Ca2Cu2AsSb (P-6m2), +2.4% biaxial strain in the (10-10) plane
functional: HSE
energy relative to the unstrained cell: 9.065 meV/atom
mean in-plane stress, positive in tension: 2.637 GPa

CaSn$_2$S$_3$ (No. 139), +0.5% [100] uniaxial strain
functional: HSE
energy relative to the unstrained cell: 0.150 meV/atom
uniaxial stress, positive in tension: 0.393 GPa

ScZrN$_2$ (No. 123), -1.5% strain along [110], no Poisson relaxation
functional: PET-OMAD-S (machine-learned potential)
energy relative to the unstrained cell: 4.093 meV/atom
uniaxial stress, positive in tension: -7.869 GPa

SnGeO$_2$ (No. 99), -3% (001) biaxial strain
functional: LDA
energy relative to the unstrained cell: 20.01 meV/atom
mean in-plane stress, positive in tension: -7.543 GPa

tin(IV) sulfide (SnS$_2$) (No. 227), -3.6% strain along [001], no Poisson relaxation
functional: r²SCAN
energy relative to the unstrained cell: 7.266 meV/atom
uniaxial stress, positive in tension: -2.793 GPa

MgO (Fm-3m), +3.6% biaxial strain in the (110) plane, other dimensions held
functional: r²SCAN
energy relative to the unstrained cell: 29.26 meV/atom
mean in-plane stress, positive in tension: 13.54 GPa

stannite Cu$_2$ZnSiTe$_4$, -2.4% (100) biaxial strain
functional: GGA-PBEsol
energy relative to the unstrained cell: 7.360 meV/atom
mean in-plane stress, positive in tension: -1.932 GPa

TaVTi$_4$Ga$_2$ (No. 139), -1% (001) biaxial strain
functional: SevenNet-l3i5 (machine-learned potential)
remark: doubtful: it relaxed to a cell whose proportions differ from the given one's by over 8%
energy relative to the unstrained cell: 0.335 meV/atom
mean in-plane stress, positive in tension: -0.318 GPa

SrLaPSe (No. 160), +1.6% biaxial strain parallel to (0001), zero out-of-plane strain
functional: r²SCAN
energy relative to the unstrained cell: 6.244 meV/atom
mean in-plane stress, positive in tension: 2.047 GPa

MgCdTe2 (P-4m2), -1.5% biaxial strain in the (001) plane
functional: r²SCAN
energy relative to the unstrained cell: 2.061 meV/atom
mean in-plane stress, positive in tension: -0.617 GPa

ScMoN3 (Ama2), +3% biaxial strain in the (100) plane
functional: GGA-PBEsol
energy relative to the unstrained cell: 12.76 meV/atom
mean in-plane stress, positive in tension: 4.838 GPa

CrB-type YGe (Cmcm), -3.6% uniaxial strain along [100]
functional: r2SCAN+SOC
remark: doubtful
energy relative to the unstrained cell: 11.19 meV/atom

RbBe$_2$F$_5$ (No. 5), [001], [010] shear strain component = +2.25%
functional: GGA-PBEsol
energy relative to the unstrained cell: 0.266 meV/atom
shear stress: 0.264 GPa

In2Al2SbAs3 (P-4m2), +1.5% uniaxial strain along [001]
functional: r²SCAN
energy relative to the unstrained cell: 1.102 meV/atom
uniaxial stress, positive in tension: 0.889 GPa

Pb2SnS3 (Immm), +1.5% biaxial strain in the (010) plane
functional: AM05
energy relative to the unstrained cell: 5.194 meV/atom
mean in-plane stress, positive in tension: 2.077 GPa

copper zinc tin sulfide (Cu$_2$ZnSnS$_4$) (No. 121), +3% strain along [100], no Poisson relaxation
functional: GGA-PBEsol
energy relative to the unstrained cell: 5.487 meV/atom
uniaxial stress, positive in tension: 2.988 GPa